DFT results

formula	space group	system	method	remark	direction-averaged hole mass m_h (harmonic mean) [m₀]
K2TaNbO6	R3m	-2.25% biaxial strain in the (0001) plane, other dimensions held	PBE	doubtful	1.419
cubic Ba2ZrPbO6	Fm-3m, No. 225	-2% equibiaxial strain in (001)	PBE+rVV10L	doubtful	1.208